Computed values

Fm-3m GdSb(100) on P-3m1 SrMg2N2(0001)
functional: r2SCAN+rVV10
remark: this method failed a lab check: work of separation
separation work: 0.956 J m⁻²

Fm-3m NbN(100) on P-43m Cu3VSe4(110)
functional: r2SCAN+rVV10
remark: this method failed a lab check: work of separation
separation work: 0.923 J m⁻²

WC(101̄0)/t-ZrO₂(001) interface
functional: r2SCAN+rVV10
remark: this method failed a lab check: work of separation
separation work: 1.16 J m⁻²

InBr(010)/SnTe(100) interface
functional: r2SCAN+rVV10
separation work: 0.414 J m⁻²
minimum distance across the interface d_min: 3.43 Å
interface dipole potential: -0.278 eV

CsPbCl₃(100)/Si(100) interface
functional: r2SCAN+rVV10
separation work: 0.700 J m⁻²
minimum distance across the interface d_min: 2.19 Å
interface dipole potential: -0.550 eV

P63/mmc GaS(0001) on Pnma BaCl2(001)
functional: r2SCAN+rVV10
separation work: 0.239 J m⁻²
minimum distance across the interface d_min: 3.32 Å
interface dipole potential: -0.201 eV

P6/mmm YCu5(10-10) on Fm-3m Ir(100)
functional: r2SCAN+rVV10
separation work: 4.88 J m⁻²
minimum distance across the interface d_min: 2.43 Å
contact potential difference Φ(YCu₅) − Φ(Ir): -2.26 eV

Li(110)/RhTe(101̄1) interface, fit 3
functional: r2SCAN+rVV10
separation work: 1.66 J m⁻²
minimum distance across the interface d_min: 2.50 Å
contact potential difference Φ(Li) − Φ(RhTe): -1.20 eV

body-centered cubic W(110)/Nb₂GaC(0001) interface
functional: r2SCAN+rVV10
separation work: 5.61 J m⁻²
minimum distance across the interface d_min: 2.64 Å
contact potential difference Φ(W) − Φ(Nb₂GaC): 0.214 eV

Pm-3m SrMg(111) on Fddd TiGe2(010)
functional: r2SCAN+rVV10
separation work: 1.68 J m⁻²
minimum distance across the interface d_min: 2.63 Å
contact potential difference Φ(SrMg) − Φ(TiGe₂): -1.44 eV

Rh(111)/VRh₃(111) interface
functional: r2SCAN+rVV10
separation work: 5.44 J m⁻²
minimum distance across the interface d_min: 2.62 Å
contact potential difference Φ(Rh) − Φ(VRh₃): 0.0806 eV

RuB₂(100)/hexagonal BN(0001) interface
functional: r2SCAN+rVV10
remark: this method failed a lab check: work of separation
separation work: 0.455 J m⁻²